r²SCAN+rVV10 predicts that Si_Hf–V_O complex at the 180° (010) domain wall in orthorhombic Pca2_1 HfO2 (wall conserving the tetragonal pattern and polar-layer registry, q = 0 complex involving a 3-coordinate O site, at (0, 0, 0) and (0.25, -0.25, 0.25) in the paraelectric parent cell, one per 53 Å² of wall) (remark: not checked against measurements; the defect partly reverses its neighbours) has an unsigned energy difference of the defect between the two domains of 0.405 eV.
r²SCAN+rVV10 in VASP predicts that BH3(ads) on bare cubic-phase TaN(100), distorted (intact molecule, surface coverage 0.65 nm^-2) (remark: this method missed its lab check; may be in another magnetic state; the thin slab distorts; the surface is metastable, as it has a lower form) has an adsorption energy referenced to half a gas-phase B2H6 molecule of -1.75 eV.
B3LYP-D4/C-PCM gives the aqueous cleavage of the Si-H bond of Si(SiH3)2(OH)-H (a cluster model of silicon) by NH2O⁻ (3 further explicit waters, etchant at 1 mol/L, associative path) (remark: this method missed its lab check) a Gibbs free energy at 25 °C of the upper point relative to the lower point (points taken from the ωB97M-V barrier) of 68.9 kJ/mol.
DFT-r2SCAN predicts that an O vacancy plus 2 H near the a-SiO2/a-InGaZnO4 heterointerface, model 2 (3.2 Å deep in a-InGaZnO4, measured from interface 1) (remark: one site in one model; the defect moves or rebonds away from this site; a lower state of another sort isn't counted; an unsure charge correction; a lower structure may be missing; the passivant doesn't stay bonded at the defect; not checked against measurements) has an Eb (positive = bound) vs. 2 isolated interstitial H atoms 5.0 Å into a-InGaZnO4, EF at the VBM of a-InGaZnO4 of 0.08 eV, a binding energy (positive if bound) relative to 2 separate atoms of interstitial H 5.0 Å into the amorphous InGaZnO4, Fermi level at mid-gap of amorphous InGaZnO4 of 0.08 eV and a binding energy relative to 2 separated H interstitials 5.0 Å deep in amorphous InGaZnO4 (positive for binding), with the Fermi level at the a-InGaZnO4 CBM of 0.08 eV.